Calculated properties

* AlCu$_2$Ag$_2$ (R3m): revPBE density of states within about 0.4 eV of the Fermi level 0.282 states/eV per atom